Simulation summary

Hf on Si's site next to interstitial O in alpha-quartz SiO2 (P3221) (charge 0, C1 symmetry, atom: the defect's O, with 1 O and 1 Hf as neighbours) was studied in r2SCAN, where its O–O–Hf bond angle equals 72 °.